DFT results

| Formula | Symmetry | System | Method | Remark | Result |
|---|---|---|---|---|---|
| In5AlAs2Sb4 | P3m1 | - | PET-OMat-S (machine-learned potential) | - | E_form -0.14 eV per atom |
| tetragonal Ag₂TlPO₄ | #121 | - | HSE06 | - | ρ_calc 6.995 g/cm3; average distance from each atom to its closest neighbor 1.925 Å; lattice parameter a 5.720 Å; lattice constant c 7.475 Å; mean distance d_avg of the 4 nearest atoms from the Ag site 2.371 Å |
| tetragonal La₃Ga₂ | #139 | +3% biaxial strain in (001), no Poisson relaxation | r2SCAN+SOC | - | calculated VBM–CBM gap 0.00 eV |
| cubic Ca₃PBr₃ | #221 | - | PBEsol | - | hole effective mass m_h* harmonically averaged over directions 0.377 mₑ; Hill shear modulus 25.77 GPa; polycrystalline Young's modulus (Hill) 63.67 GPa; elastic stiffness constant C11 95.33 GPa; elastic stiffness constant C12 12.45 GPa |
| CsRbCu2BrCl3 | Cm | - | r2SCAN | - | average volume per atom 28.4 Å^3/atom |
| monoclinic MnNiTe₄ | #10 | - | rVV10 | - | average volume per atom 25.3 Å^3/atom |
| TaGe | Cmcm | on the lattice of HfGe | r2SCAN | doubtful | mean Fermi velocity ⟨v_F⟩ 5.260 10⁵ m/s |
| Hg2Zn3Se4Te | R3m | +1% biaxial strain in the (0001) plane, other dimensions held | HSE06 | - | calculated VBM–CBM gap 0.64 eV |
| Sr2Ca2Mg2AsP3 | Cm | - | PET-OMat-S+D3(BJ) (machine-learned potential) | - | transverse elastic wave velocity in the polycrystal 3.222 km/s; θ_D from the mean sound velocity 366.5 K |
| rhombohedral Ga₄PAs₂Sb | #160 | - | PBEsol | - | K_0 66 GPa |
| orthorhombic Ta₂Nb₃ | #69 | - | HSE06 | - | lowest q = 0 optical phonon frequency ν_opt (minus sign if imaginary) 52.11 1/cm |
| trigonal Co₄S₃OCl₄ | #156 | - | BEEF-vdW | - | average volume per atom 18.1 Å^3/atom |
| CaZnTe2 | P-31m | - | PBEsol | doubtful: the cell and its end members may not have kept one structure | alloy formation enthalpy from the P63/mmc parent compounds CaTe and ZnTe 91.39 meV per atom |
| trigonal NaInSnF₆ | #149 | - | PBEsol | without LO-TO splitting | ω_max(Γ) 518 1/cm |
| NaScSTe | Cc | - | PET-MAD-S 1.6+D3(BJ) (machine-learned potential) | - | Hill shear modulus 23.20 GPa; polycrystalline Young's modulus (Hill) 56.84 GPa; Poisson's ratio (Hill) 0.225; longitudinal sound speed in the polycrystalline material 4.138 km/s; transverse elastic wave velocity in the polycrystal 2.465 km/s; θ_D from the mean sound velocity 278.8 K |
| orthorhombic Cs₂AuAs | #63 | - | LDA | - | E_form -0.59 eV per atom |